{"formula": "(010) orthorhombic ScTiGe4 surface", "sg": "Amm2, No. 38", "case": "7.5 Å thick layer", "xc": "DFT-PBEsol", "density of states within about 0.2 eV of the Fermi energy [states/eV per atom]": 0.697}
{"formula": "(100) tetragonal FeRhNi2 surface", "sg": "I4/mmm, No. 139", "case": "5.3 Å thick layer", "xc": "DFT (r2SCAN)", "workfunction [eV]": 4.62}
{"formula": "(001) monoclinic Pt8PdAl2 surface", "sg": "C2/m, No. 12", "case": "11.9 Å thick layer", "xc": "PET-MAD-S 1.6 (machine-learned potential)", "surface energy σ [J m-2]": 1.98}
{"formula": "monoclinic Po6Bi5AsSe3", "sg": "Cm, No. 8", "xc": "PET-MAD-S 1.6+D3(BJ) (machine-learned potential)", "K_0 [GPa]": 31}
{"formula": "(101) tetragonal U3Si surface", "case": "4.8 Å thick layer", "xc": "hybrid DFT (HSE06)", "workfunction [eV]": 3.57}
{"formula": "stannite Cu2CdSnSe4", "sg": "I-42m", "case": "Na substituting for Sn, 1 in 4", "xc": "hybrid DFT (HSE06)", "remark": "doubtful: it includes the strain energy of another functional's geometry", "energy of substitution [eV]": 2.28}
{"formula": "(010) monoclinic Zr4BTe4 surface", "sg": "C2/m, No. 12", "case": "3.7 Å thick layer", "xc": "PET-OMAD-S (machine-learned potential)", "surface energy σ [J m-2]": 1.08}
{"formula": "rhombohedral TiMoC", "sg": "R3m, No. 160", "case": "neutral carbon vacancy (site 2 of 2), 24-atom supercell, referenced to the pure elements", "xc": "TM", "remark": "doubtful: it includes the strain energy of another functional's geometry", "formation energy E_f [eV]": 1.94}
{"formula": "(110) tetragonal Ni4Cu surface", "sg": "I4/m, No. 87", "case": "3.9 Å thick layer", "xc": "HSE12s", "remark": "doubtful: it includes the strain energy of another functional's geometry", "surface energy σ [J m-2]": 1.15}
{"formula": "NbW6Mo5", "sg": "Immm", "xc": "DFT-PBEsol", "Debye temperature Θ_D from the average sound velocity [K]": 406.7}
{"formula": "SrPtTeO6", "sg": "P312", "xc": "TM", "electron effective mass [m0]": 2.62}
{"formula": "tetragonal TiCoAl", "sg": "I4mm, No. 107", "xc": "hybrid DFT (HSE06)", "density of states within about 0.4 eV of the Fermi energy [states/eV per atom]": 0.605}
{"formula": "(001) orthorhombic Ti2AlO5 surface", "sg": "Cmcm, No. 63", "case": "4.8 Å thick layer", "xc": "optPBE-vdW", "density of states within about 0.2 eV of the Fermi energy [states/eV per atom]": 0.561}
{"formula": "(100) tetragonal Rb2NbO3F surface", "sg": "I4mm, No. 107", "case": "8.0 Å thick layer", "xc": "r²SCAN+D3(BJ)", "calculated direct band gap [eV]": 4.164}
{"formula": "rhombohedral Sr2PdZnAl6", "sg": "R-3, No. 148", "case": "indium at the aluminum position, 1/24 substitution", "xc": "DFT-PBEsol", "energy of substitution [eV]": 0.23}
{"formula": "K2IrBr6", "sg": "Fm-3m", "case": "(111) surface, 11.7 Å film", "xc": "MACE-MPA-0 (machine-learned potential)", "surface energy σ [J m-2]": 0.00}
{"formula": "orthorhombic MgCd2Y3Au2Ag", "sg": "Amm2, No. 38", "xc": "DFT-PBEsol", "density of states within about 0.4 eV of the Fermi energy [states/eV per atom]": 0.681, "Γ-point frequency of the computational cell's topmost phonon branch [cm⁻¹]": 253.2, "enthalpy of mixing ΔH_mix from the P-62m end members Mg3Y3Au2Ag and Cd3Y3Au2Ag [meV/atom]": -9.838}
{"formula": "orthorhombic Mo2S3Se", "sg": "Pmc21, No. 26", "case": "two-dimensional (2D) nanosheet, 2-layer slab", "xc": "rVV10", "remark": "doubtful", "valence band maximum below the vacuum level [eV]": 5.87}
{"formula": "trigonal Y2ZrZn3", "sg": "P-3m1, No. 164", "case": "neutral zirconium on the yttrium site, 36-atom supercell, referenced to the pure elements", "xc": "DFT (r2SCAN)", "formation energy E_f [eV]": 0.18}
{"formula": "tetragonal Ta3W4Cr", "sg": "P4/mmm, No. 123", "xc": "DFT (r2SCAN)", "V/N [Å³/atom]": 16.0}
{"formula": "(001) tetragonal Rh4InSn6 surface", "sg": "I-42m, No. 121", "case": "14.5 Å thick layer", "xc": "WC", "remark": "doubtful", "density of states within about 0.2 eV of the Fermi energy [states/eV per atom]": 0.380}
{"formula": "monoclinic TiMo2S3Se3", "sg": "Cm, No. 8", "case": "two-dimensional (2D) nanosheet, 1-layer slab", "xc": "r²SCAN+D3(BJ)", "formation energy per atom [eV/atom]": -0.91}
{"formula": "Pd3AuCu", "sg": "C2/c", "case": "(001) surface, 8.9 Å film", "xc": "DFT-PBEsol", "density of states within about 0.2 eV of the Fermi energy [states/eV per atom]": 1.237}
{"formula": "trigonal Ba2H2O2ClI", "sg": "P3m1, No. 156", "case": "selenium at the chlorine position, 1/4 substitution", "xc": "DFT (r2SCAN)", "lattice constant a [Å]": 4.485, "lattice parameter c [Å]": 11.24, "mean dopant–neighbour distance over the 13 closest atoms [Å]": 3.407, "volumetric strain based on volume per atom [%]": 1.281}